CsTi₂V₃O₁₂ (R3̄c) was studied in r2SCAN+U, where its mean atomic volume equals 15.4 A^3/atom.
Within r2SCAN meta-GGA, Au10Ga2Al33N35 (P3m1) is found to have a mean atomic volume of 11.4 A^3/atom.
Within r2SCAN+rVV10, Al₃Se₄ (R3̄m) is found to have a mean atomic volume of 21.1 A^3/atom.
LiGa₃Al₆SnAs₁₀ (R3m) was studied in r2SCAN meta-GGA, where its mean atomic volume equals 23.3 A^3/atom.
RhGa6 (Ccce) was studied in DFT (PBEsol), where its mean atomic volume equals 16.5 A^3/atom.
Within r2SCAN meta-GGA, Ca2Zr7O16 (P-1) is found to have a mean atomic volume of 12.3 A^3/atom.
Within r2SCAN meta-GGA, Ni₃Ge₄ (C2/m) is found to have a mean atomic volume of 14.0 A^3/atom.
Cu₂ZnO₂ (P4₁2₁2) was studied in r2SCAN meta-GGA, where its mean atomic volume equals 12.0 A^3/atom.
Na₂CuSbSe₄ (I4̄2m) was studied in HSE06 hybrid DFT, where its mean atomic volume equals 28.6 A^3/atom.
Cd₂Zn₃InGa₄As₅S₅ (Pmm2) was studied in r2SCAN meta-GGA, where its mean atomic volume equals 22.8 A^3/atom.
Within r2SCAN+rVV10, K₂ThCl₆ (Pbcn) is found to have a mean atomic volume of 27.6 A^3/atom.
Within HSE06 hybrid DFT, AgMgBeAlTe4 (I-4) is found to have a mean atomic volume of 29.1 A^3/atom.